Calculations on the (100) facet of RuCo$_2$Cu (I$\bar{4}$m2) (7.0 Å thick) with DFT-r2SCAN yield a net spin moment of 1.5 μB per atom.
With DFT-PBEsol, we obtain for FePt$_2$Mn (Cmmm) a net spin moment of 1.6 μB per atom.
Calculations on the (11$\bar{2}$0) facet of Rh$_2$Co$_3$Ni (P3m1) (3.9 Å thick) with vdW-DF-cx yield a net spin moment of 1.2 μB per atom.
Calculations on a slab cut parallel to the (10$\bar{1}$0) plane of Ti$_6$CuTe$_2$ (thickness t ≈ 12 Å (ordered-cell indices), Hf substitution at the outermost Ti sites) with DFT-r2SCAN yield a net spin moment of 0.3 μB per atom.
Calculations on the (11$\bar{2}$0) facet of CoPt (R3m) (6.7 Å thick) with DFT-r2SCAN yield a net spin moment of 1.2 μB per atom.
Calculations on Na$_2$CrF$_4$ (P2$_1$/c) with DFT-PBEsol yield a net spin moment of 0.6 μB per atom.
Calculations on Ca2Fe2P2CN (Imma) with DFT-PBEsol yield a net spin moment of 0.1 μB per atom.
Calculations on the (001) facet of CrPd$_3$Au (C2/c) (9.0 Å thick) with DFT-HSE06 (remark: not the ground state) yield a net spin moment of 0.8 μB per atom.
With DFT-r2SCAN, we obtain for the (001) facet of Co$_2$Ni (I4$_1$/amd) (15.5 Å thick) a net spin moment of 1.5 μB per atom.
Calculations on the (110) facet of Ti$_3$Co$_2$ (P4/mmm) (8.3 Å thick) with DFT-PBEsol (remark: doubtful: two programs disagree under PBEsol) yield a net spin moment of 0.0 μB per atom.
Calculations on the (11-20) surface of Co4PtNi (P6/mmm) (4.0 Å film) with DFT-HSE06 (remark: doubtful: the cells may be in different spin or electronic states, so their differences needn't come from the stated change) yield a net spin moment of 1.6 μB per atom.
Calculations on a slab cut parallel to the (001) plane of Pt$_6$Cu$_5$Sb (thickness t ≈ 12 Å (ordered-cell indices), Ni substitution at the outermost Cu sites) with DFT-PBEsol yield a net spin moment of 0.0 μB per atom.